Calculated properties

Mn3Fe3Ni4 [P4/mmm] by DFT (PBEsol) (remark: doubtful) => volume per atom 10.5 Å³/atom
PtPd$_4$Bi [#12], (010)-oriented surface, film 8.5 angstroms in thickness by MS0 (remark: doubtful: it includes the strain energy of another functional's geometry) => surface energy σ 1.50 J/m2
RhPt$_2$Cu$_8$ [#12], neutral C in an interstitial position, 33-atom host supercell by HSE06 hybrid DFT => DOS near E$_F$ (about ±0.4 eV) 0.282 states/eV per atom
Fe$_2$Rh$_6$B [#225], Al at the B position, substitution level 1/4 by r2SCAN meta-GGA => substitution energy E$_{sub}$ 3.55 eV
CrSi2 [Fddd], (001) surface, 10.5 Å film by HSE06 hybrid DFT (remark: doubtful) => work function 3.86 eV [observed: CrSi2 (P6222): work function = 3.9 eV (approximate mid-value of reported values)]
MgLa2HfO6 [R-3], (11-20) surface, 11.4 Å film by HSE06 hybrid DFT => average nearest-neighbor distance 2.091 Å, separation of the film's two opposite outermost atomic planes 10.53 Å, closest atom–atom distance 1.942 Å
CsBr$_3$ [#62], (001)-oriented surface, film 14.3 angstroms in thickness by HSE06 hybrid DFT => calculated smallest valence-to-conduction band gap at the same k-point 3.557 eV
B3 BeTe, As at the Be position, substitution level 1/27 by DFT (PBEsol) => calculated largest energy gap near the Fermi level 0.921 eV, calculated E$_{LUMO}$ − E$_{HOMO}$ 0.000 eV [observed: undoped BeTe (zinc blende, F-43m): band gap = 2.8 eV (300 K, indirect, optical reflection)]